First-principles data

According to r²SCAN+rVV10, a free-standing brookite TiO2(001) slab with 6 cation layers (indexing cell 9.2 × 5.4 × 5.1 Å, biaxial strain: -2%, adsorbates: none) (remark: not checked against measurements) has an in-plane stress along the cell's 5.33 Å edge (of the equally strained bulk crystal, positive if tensile) of -7.14 GPa, an in-plane stress perpendicular to the cell's 5.33 Å edge (of the equally strained bulk crystal, positive if tensile) of -5.90 GPa, an in-plane shear stress magnitude along the cell's 5.33 Å edge (of the equally strained bulk crystal) of 0.04 GPa, a surface stress along the cell's 5.33 Å edge (positive if tensile) of 3.07 N/m, a surface stress perpendicular to the cell's 5.33 Å edge (positive if tensile) of 2.65 N/m and a magnitude of the shear surface stress along the cell's 5.33 Å edge of 0.00 N/m.